Computed values

Formula  Functional  Remark  Result
isolated Ge adatom on Cu(100)  RPBE  the same calculation in r2SCAN+rVV10 missed its lab check on barriers  activation energy for adatom hopping along the easiest direction 0.635 eV; exchange-mechanism migration barrier of the adatom at the surface 0.641 eV
isolated Na adatom on W(100)  RPBE  the same calculation in r2SCAN+rVV10 missed its lab check on barriers  activation energy for adatom hopping along the easiest direction 0.136 eV; E_a for hopping along the second-fastest diffusion direction 0.145 eV